First-principles data

Crystal & Symmetry & Method & Remark & E_form [eV atom⁻¹] \\
\hline
Rb2RuClBr5 & I4mm & DFT (PBEsol) & - & -1.15 \\
SnWMoS6 & Cm & SCAN+rVV10 & - & -0.58 \\
Ba₃PCl₃ & Pm-3m, no. 221 & DFT (PBEsol) & - & -2.07 \\
In₂GeSTe₂ & P3m1, no. 156 & r2SCAN meta-GGA & - & -0.27 \\
InCd₂Ba₂ & Immm, no. 71 & r²SCAN+SOC & - & -0.42 \\
Ga₅PtZr & P4/mmm, no. 123 & r2SCAN meta-GGA & - & -0.50 \\
VZr₅C₂N₄ & P-6m2, no. 187 & DFT (PBEsol) & - & -1.30 \\
ZrTa2C3 & Immm & DFT (PBEsol) & - & -0.79 \\
Sn₂NaAgI₆ & R3, no. 146 & r²SCAN+D3(BJ) & doubtful: it includes the strain energy of another functional's geometry & -0.85 \\
Nb₂HfO₄ & I4₁/amd, no. 141 & HSE06 hybrid DFT & doubtful: this method may have relaxed the cell to another structure than the given one & -2.26 \\
GaFe₃Si₂ & P6/mmm, no. 191 & HSE06 hybrid DFT & - & -0.11 \\
Nb₃TaC₂N₂ & P-6m2, no. 187 & PBEsol+SOC & doubtful: it includes the strain energy of another functional's geometry & -0.96 \\
Nb4InC2Te & P-6m2 & vdW-DF-cx & doubtful: it includes the strain energy of another functional's geometry & -0.46 \\
PtTiHfSe₆ & P3m1, no. 156 & DFT-LDA & doubtful: it includes the strain energy of another functional's geometry & -0.93 \\
Ca₂Pb₂IBr₇ & Cm, no. 8 & PET-OMat-S+D3(BJ) (machine-learned potential) & - & -1.71 \\
TiVS4 & P2/m & HSE06+D3(BJ) & - & -1.34 \\
InScCs₂I₄Br₂ & P-1, no. 2 & SevenNet-l3i5 (machine-learned potential) & - & -1.47 \\
In₃Ag₃TeSe₅ & Cm, no. 8 & r2SCAN meta-GGA & - & -0.43 \\
TlGaSrS₄ & P4/nbm, no. 125 & DFT-LDA & - & -0.99 \\
RuRh & Pm-3m, no. 221 & r2SCAN meta-GGA & - & 0.49 \\
CsLi2Sb & R-3m & DFT-LDA & - & -0.67 \\
AlZn₂LiS₄ & I-42m, no. 121 & PET-MAD-S 1.6+D3(BJ) (machine-learned potential) & - & -1.30 \\
NbWB & Cmcm & DFT (PBEsol) & - & -0.55 \\
YPdGe2 & R-3m & DFT (PBEsol) & - & -0.79 \\
Pd5Mg & Cmmm & HSE06 hybrid DFT & - & -0.44 \\
CaBaS₂ & R-3m, no. 166 & MACE-MPA-0 (machine-learned potential) & - & -2.07 \\
AuCoBa₂N & P4/mmm, no. 123 & SOGGA & - & -0.55 \\
B₅P₃BiSb & R3m, no. 160 & AM05 & doubtful: it includes the strain energy of another functional's geometry & 0.19 \\
Hg2GeSiAs4 & I-42m & HSE06 hybrid DFT & - & 0.02 \\
Nb2Ag & I4/mcm & BEEF-vdW & - & 0.53 \\
Ga₂InNaS₄ & I4/m, no. 87 & HSE06 hybrid DFT & - & -0.77 \\
Li2TiF6 & Fm-3m & DFT (PBEsol) & - & -2.98 \\